Calculated properties

With r2SCAN+rVV10, we obtain for the 193Ir Mössbauer parameters of monoclinic Co$_{5}$IrTe$_{12}$ in C2/m a Mössbauer quadrupole splitting of iridium of 0.11 mm/s.
With r2SCAN+rVV10 with HSE06 band edges, we obtain for Fm-3m Ag(111) on R3m GeTe(11-20) (remark: this method failed a lab check: a barrier's change between two metals on one substrate) a p-SBH of 0.13 eV.
With HSE06 hybrid DFT, we obtain for triclinic Na$_{3}$GdF$_{7}$ in P1 a computed direct band gap of 2.56 eV.
With r2SCAN meta-GGA, we obtain for the 197Au Mössbauer parameters of hexagonal Ag$_{2}$AuV$_{3}$S$_{6}$ in P-62m a Mössbauer quadrupole splitting of gold of -4.32 mm/s, an EFG tensor eigenvalue V$_{zz}$ for Au of -40.7 ×10²¹ V/m² and a η$_{Q}$(Au) of 0.02.